Computed values

Compound	Space group	Method	Result
Zn5Se2Te3	I-4m2	PBE0	calculated energy gap 2.44 eV
body-centered cubic Ti	-	revPBE	DOS(EF) 2.289 states/eV per atom; ⟨vF⟩ 2.906 10⁵ m/s